DFT results

crystal	system	functional	result
pre-reaction complex of the gas-phase protolysis AlCl₃ + CH₃OH → Al(CH₃O)Cl₂ + HCl	multiplicity: singlet	ωB97X-D3(BJ)	Al–Cl separation for the bond that undergoes scission in the reaction 2.10 Å; Mayer bond order (MBO) of the Al–Cl bond cleaved during the reaction 1.16; H–O separation for the bond that undergoes scission in the reaction 0.97 Å; Mayer bond order (MBO) of the H–O bond cleaved during the reaction 0.93; r(Al–O) for the bond made in the reaction 1.91 Å; MBO of the Al–O bond that forms in the reaction 0.57
gaseous AlCl2(PH3)⁺	singlet, cation of: dichloro(phosphine)aluminium	ωB97X-D3(BJ)	distance from the aluminum centre to a ligand chlorine atom 2.032 Å; r(Al-P) 2.407 Å; Cl–Al–Cl angle 138 degrees; minimum bond angle θ(Cl–Al–P) 110 degrees; maximum Cl–Al–P valence angle 112 degrees